Calculated properties

At the HISS level, O-site Se in monoclinic HfO2 in No. 14 (O sublattice position coordinated by 4 Hf atoms, mean separation 2.20 Å, total spin magnetization 0 μB (charge state +6), 1 μB (charge state +5), metastable state of the +6 defect) (remark: it has rearranged away from the named sites; one charge is never the lowest (negative U); an unsure charge correction; other motions may carry the capture; the carrier changes its orbital on the way; one vibration describes it poorly; such barriers missed their lab check, and real ones can be far lower) shows a Marcus activation energy for electron capture by the defect in charge state +6 of 0.61 eV. According to DD-r2SCAN, the Cl interstitial neighboring substitutional Sb in diamond cubic Si (total magnetic moment 1 μB for q = +1 and 0 μB for q = 0, metastable configuration at q = +1) (remark: it has rearranged away from the named sites; one charge is never the lowest (negative U); the pair isn't bound at some charges; other motions may carry the capture; such barriers missed their lab check, and real ones can be far lower) has a Marcus-theory energy barrier to hole capture, initial charge 0 of 0.13 eV. At the HISS level, Si-site Re in 4H-SiC in No. 186 (at the k site of Si, total magnetic moment 2 μ_B for q = +1 and 1 μ_B for q = 0) (remark: such barriers missed their lab check, and real ones can be far lower) shows a Marcus activation energy for electron capture by the defect in charge state +1 of 1.11 eV. At the DD-r2SCAN level, a vacancy of Ga in beta-Ga2O3 in C2/m (on the Ga site with 4 O neighbours at a mean 1.84 Å, net spin 1 μB at charge -2 and 0 μB at charge -3, in a metastable form at charge -2) (remark: one charge is never the lowest (negative U); the carrier changes its orbital on the way; the host also self-traps holes; such barriers missed their lab check, and real ones can be far lower) shows a Marcus-theory energy barrier to hole capture, initial charge -3 of 0.27 eV.